At the GGA-PBEsol level, orthorhombic La2Ti3MnB4 (space group C222) shows a mean interatomic distance between titanium and its 4 nearest neighbouring atoms of 2.265 Å.